First-principles data

non-crystalline InGaZnO₄ formed by cooling at 3 kelvin per picosecond, O atom (neighbours Ga at 1.82 Å (which has 4 O), Zn at 2.04 Å (4 O), In at 2.14 Å (6 O), Zn at 2.24 Å (4 O)), non-defective cell, melt-quench realization 3, spectrum broadened by 1 eV, photon energies calibrated using the experimental ZnO peak | r2SCAN with a full core hole (remark: such values missed their lab check; a learned potential made the glass) | onset energy of the oxygen K-edge NEXAFS spectrum at the 0.25 Mb level: 532.48 eV | E_centroid (O K-edge XAS, 528–548 eV): 538.58 eV | O K-edge XAS peak position (1st of 2 peaks): 534.5 eV | energy of the 2nd of 2 maxima in the oxygen K-edge X-ray absorption spectrum: 543.6 eV
amorphous In-Ga-Zn oxide (In:Ga:Zn = 4:1:1), O atom (neighbours Ga at 1.85 Å (which has 5 O), In at 2.03 Å (4 O), In at 2.14 Å (6 O)), defect-free, quenched sample 2, 1 eV broadening, energy scale calibrated to ZnO's measured peak | LAK with a full core hole on r2SCAN geometries (remark: such values missed their lab check; a learned potential made the glass) | onset energy of the oxygen K-edge NEXAFS spectrum at the 0.25 Mb level: 531.81 eV | E_centroid (O K-edge XAS, 528–548 eV): 538.42 eV | O K-edge XAS peak position (1st of 3 peaks): 534.3 eV | energy of the 2nd of 3 maxima in the oxygen K-edge X-ray absorption spectrum: 536.5 eV | hν at O K-edge XAS peak 3 of 3: 540.1 eV